Within r2SCAN ΔSCF on r2SCAN+rVV10 geometries, a surface Zn atom (bonded to 3 O, and to Si of the adsorbate; 0.3 Å above the adsorbate-free surface's top heavy atom) beside the adsorbed product of the step Si2Cl6 → SiCl3* + SiCl3* (SiCl3 = trichlorosilyl) on bare wurtzite ZnO(10-10) (coverage 0.75 per nm²) (remark: its lab check passed, but had no case like this; the product may have lower forms) is found to have a core-level Zn 2p3/2 binding-energy shift (relative to the substrate's own line) of 0.80 eV, an initial-state part of the Zn 2p3/2 shift (relative to the substrate's own line) of 1.14 eV and a final-state (screening) part of the Zn 2p3/2 shift (relative to the substrate's own line) of -0.34 eV.